Calculated properties

At the r2SCAN+rVV10 level, polar orthorhombic (Pca21) Hf0.5Zr0.5O2 with La on 12.5% of the cation sites, Si on 6.25% of the cation sites and compensating vacancies on 3.12% of the O sites (stress-free, one quasi-random Hf13Zr13La4Si2O62 cell) (remark: not checked against measurements) shows a calculated VBM–CBM gap (counting any defect levels) of 4.18 eV.
According to LDA, polar o-Hf0.5Zr0.5O2 with 6.25% of the cations replaced by Gd and 1.56% of the O sites left vacant as compensation (lattice-matched to the polar phase's (111) plane under -3% biaxial strain, own minimum-energy orientation, cation disorder from a single Hf15Zr15Gd2O63 SQS) (remark: not checked against measurements; 4f levels left out) has a calculated VBM–CBM gap (counting any defect levels) of 3.30 eV.
According to HSE06 on r2SCAN+rVV10 geometries, tetragonal (P42/nmc) HfO2:Sc,F with Sc at a cation-site fraction of 3.12% and F at an anion-site fraction of 1.56% (relaxed lattice parameters and positions (zero stress), one Hf31ScO63F SQS, no configurational averaging) (remark: not checked against measurements) has a calculated VBM–CBM gap (counting any defect levels) of 6.32 eV.
According to r2SCAN+rVV10, a heterobilayer with BN on top of polar CuInP2Se6 (√7×√7 BN on the Cu side of the 1×1 polar layer, rotated 19°, polar layer strained to match and polarized toward the interface) (remark: not checked against measurements) has a calculated VBM–CBM gap of 1.17 eV.
At the LDA level, wurtzite Al0.75Sc0.25N with Y on 2.08% of the cation sites (stress-free, one quasi-random Al35Sc12YN48 cell) (remark: the same calculation in HSE06 missed its lab check) shows a calculated VBM–CBM gap (counting any defect levels) of 3.39 eV.
At the HSE06 on r2SCAN+rVV10 geometries level, polar orthorhombic (Pca21) Hf0.5Zr0.5O2 with Gd on 6.25% of the cation sites and F on 3.12% of the anion sites (stress-free, one Hf15Zr15Gd2O62F2 SQS, homogeneous ferroelectric reversal, oxygen shifting across the cation planes via the Pbcm phase) (remark: 4f levels left out) shows a calculated VBM–CBM gap (at the transition state) of 5.68 eV.
According to HSE06 on r2SCAN+rVV10 geometries, tetragonal (P42/nmc) ZrO2 with Ba on 3.12% of the cation sites and compensating vacancies on 1.56% of the O sites (clamped to the polar phase's (111) plane at +1% biaxial strain, in its own lowest orientation, one quasi-random Zr31BaO63 cell) (remark: not checked against measurements; the tetragonal cell is distorted, and is tetragonal only on average) has a calculated VBM–CBM gap (counting any defect levels) of 5.21 eV.
At the HSE06 level, ZrO2 in the monoclinic P21/c phase, Sc substituting on 6.25% of cation sites and F on 3.12% of anion sites (relaxed lattice parameters and positions (zero stress), one Zr30Sc2O62F2 SQS, no configurational averaging) (remark: not checked against measurements) shows a calculated VBM–CBM gap (counting any defect levels) of 5.38 eV.
At the HSE06 on r2SCAN+rVV10 geometries level, polar o-ZrO2 with 18.8% of the cations replaced by Fe and 4.69% of the O sites left vacant as compensation (fully relaxed, one Zr26Fe6O61 SQS, lowest unconstrained polarization switching pathway found for 32 f.u.) (remark: the saddle is unconfirmed) shows a calculated VBM–CBM gap (at the transition state) of 3.37 eV.
At the HSE06 level, monoclinic ZrO2 (P21/c) alloyed with Sc and Ta at 6.25% and 6.25% of the metal sites, respectively (relaxed lattice parameters and positions (zero stress), one Zr28Sc2Ta2O64 SQS, no configurational averaging) (remark: not checked against measurements) shows a calculated VBM–CBM gap (counting any defect levels) of 5.14 eV.
At the PBEsol level, Ti-substituted Hf0.5Zr0.5O2 (monoclinic, P21/c) with a Ti cation fraction of 6.25% (lattice-matched to the polar phase's (001) plane under +1% biaxial strain, own minimum-energy orientation, cation disorder from a single Hf15Zr15Ti2O64 SQS) (remark: not checked against measurements) shows a calculated VBM–CBM gap (counting any defect levels) of 3.03 eV.
According to LDA, a perovskite (SrHfO3)_8 cell with N occupying 2 of the O positions and 1 more left vacant (most stable of the configurations tested, unstressed, P1 space group) (remark: not checked against measurements) has a calculated VBM–CBM gap of 2.40 eV.